Simulation summary

| Crystal | Space group | Case | Functional | Remark | Defect formation enthalpy ΔHf [eV] |
|---|---|---|---|---|---|
| Al8Pt | #139 | neutral He in an interstitial position (He_i), Al-rich environment, 27 atoms per supercell | PBEsol | - | 3.5 |
| VMnGaC | P-3m1 | neutral N interstitial, 32-atom cell, from the pure elements | WC | doubtful: it includes the strain energy of another functional's geometry | 0.8 |
| perovskite cesium calcium hydride | - | neutral Ca vacancy (V_Ca), 40-atom supercell, referenced to the pure elements | r²SCAN+D4 | doubtful: it includes the strain energy of another functional's geometry | 7.7 |
| Sr3Pd3Si | P-1 | neutral Si interstitial, 28-atom cell, from the pure elements | HSE06 | doubtful: it includes the strain energy of another functional's geometry | 0.6 |
| Ca2IrO4 | #65 | neutral Ca vacancy (V_Ca), 28-atom supercell, referenced to the pure elements | HSE06 | doubtful: it includes the strain energy of another functional's geometry | 6.8 |
| PtSbSi | #61 | neutral antisite Pt on the Si sublattice (Pt_Si), 24-atom supercell, referenced to the pure elements | PBEsol | - | 2.1 |
| Ca8PSb5 | #82 | neutral Sb interstitial (Sb_i), 28-atom supercell, referenced to the pure elements | GAM | doubtful: it includes the strain energy of another functional's geometry | 0.9 |
| Ga2In2P3Sb | #1 | neutral P vacancy (V_P) (next to 2 Ga and 2 In), 32-atom supercell, referenced to the pure elements | PBEsol | doubtful: it includes the strain energy of another functional's geometry | 1.6 |
| As6Ga3In4P | #1 | neutral Ga vacancy (V_Ga) (site 3 of 3), 28-atom supercell, referenced to the pure elements | MACE-MPA-0 (machine-learned potential) | - | 2.2 |
| GaN3Y4 | #194 | neutral Y vacancy (V_Y) (6-fold site), 48-atom supercell, referenced to the pure elements | r2SCAN | - | 4.7 |
| AgF4Mg | #14 | neutral H in an interstitial position (H_i), 24-atom supercell, referenced to the pure elements | r2SCAN | doubtful: it includes the strain energy of another functional's geometry | -1.6 |
| Ba2TiNbO6 | Fm-3m | neutral Ba vacancy, 40-atom cell, from the pure elements | r²SCAN+SOC | - | 4.0 |